* (110)-oriented intermetallic Al2MnCu surface (P4/mmm, tetragonal), 7.9 Å film: r2SCAN meta-GGA DOS near EF (about ±0.2 eV) 0.406 states/eV per atom, spin polarization near the Fermi level -29.65 %, largest local spin magnetic moment μ_spin 3.429 Bohr magnetons
* fluorite-type CoSi2 (Fm-3m), (110) surface, 15.0 Å film: PW91 DOS near EF (about ±0.2 eV) 0.453 states/eV per atom
* YInN2 (P4/mmm), (110) surface, 9.6 Å film: DFT (PBE) (remark: doubtful) DOS near EF (about ±0.2 eV) 0.060 states/eV per atom
* (001)-oriented zirconium disilicide surface (Cmcm, orthorhombic), 9.2 Å film: DFT-LDA DOS near EF (about ±0.2 eV) 0.383 states/eV per atom
* (110)-oriented B1 zirconium(III) nitride surface, 9.7 Å film: DFT (PBEsol) DOS near EF (about ±0.2 eV) 0.359 states/eV per atom
* (110)-oriented intermetallic MnFe surface (Pm-3m, cubic), 5.9 Å film: DFT-LDA DOS near EF (about ±0.2 eV) 1.581 states/eV per atom, spin polarization near the Fermi level 28.64 %, largest local spin magnetic moment μ_spin 1.539 Bohr magnetons
* (001)-oriented B11 AgZr surface (P4/nmm, tetragonal), 19.6 Å film: r2SCAN+rVV10 DOS near EF (about ±0.2 eV) 0.867 states/eV per atom
* (10-10)-oriented intermetallic ZnAl2 surface (P-3m1, trigonal), 14.5 Å film: PW91 DOS near EF (about ±0.2 eV) 0.336 states/eV per atom
* TiMo (Cmmm), (100) surface, 6.3 Å film: DFT-LDA DOS near EF (about ±0.2 eV) 1.544 states/eV per atom
* intermetallic PtZnAl4, film with its surfaces parallel to the (100) planes, about 9 Å thick, with In for the outermost Al: DFT (PBE) DOS near EF (about ±0.2 eV) 0.480 states/eV per atom
* (100)-oriented TiSi2-type titanium digermanide surface, 7.6 Å film: DFT-LDA DOS near EF (about ±0.2 eV) 0.795 states/eV per atom
* zirconium monosulfide (P4/nmm, tetragonal): RPBE DOS near EF (about ±0.2 eV) 0.635 states/eV per atom